{"formula": "tetragonal CaGeP", "sg": "P4/nmm", "xc": "r2SCAN", "formation energy [eV per atom]": -0.79}
{"formula": "orthorhombic RhPd5In6", "sg": "Cmmm", "xc": "r2SCAN", "formation energy [eV per atom]": -0.55}
{"formula": "trigonal RbHgAsCl6", "sg": "P312", "xc": "r2SCAN+rVV10", "formation energy [eV per atom]": -1.14}
{"formula": "trigonal K2LiRhH6", "sg": "P-3m1", "xc": "r2SCAN", "formation energy [eV per atom]": -0.48}
{"formula": "rhombohedral Na8PbO6", "sg": "R-3", "xc": "r2SCAN", "formation energy [eV per atom]": -1.39}
{"formula": "Ca4Ni2Ga3", "sg": "C2/m", "xc": "r2SCAN", "formation energy [eV per atom]": -0.39}
{"formula": "rhombohedral Rb6PaO6", "sg": "R-3", "xc": "r2SCAN", "formation energy [eV per atom]": -2.02}
{"formula": "tetragonal ordered Hf3In0.75Al0.25", "sg": "P4/mmm", "xc": "r2SCAN", "formation energy [eV per atom]": -0.20}
{"formula": "Ni3AgSb8", "sg": "R-3", "xc": "r2SCAN", "formation energy [eV per atom]": -0.08}
{"formula": "monoclinic Ti2PdSi2", "sg": "C2/m", "xc": "r2SCAN", "formation energy [eV per atom]": -0.76}
{"formula": "tetragonal Sr2Ir4GaSi3", "sg": "P-4m2", "xc": "r2SCAN", "formation energy [eV per atom]": -0.85}
{"formula": "monoclinic Ca2MgRuO6", "sg": "C2/m", "xc": "r2SCAN", "formation energy [eV per atom]": -2.35}
{"formula": "Tl2InCrBr6", "sg": "P21/c", "xc": "r2SCAN+U+rVV10", "formation energy [eV per atom]": -0.91}
{"formula": "orthorhombic Rb2U2S5", "sg": "Cmce", "xc": "r2SCAN+rVV10", "formation energy [eV per atom]": -1.75}
{"formula": "hexagonal RaAl(BO3)F2", "sg": "P-62c", "xc": "r2SCAN", "formation energy [eV per atom]": -3.42}
{"formula": "tetragonal La2ZnSnBi3", "sg": "P-4m2", "xc": "r2SCAN+rVV10", "formation energy [eV per atom]": -0.72}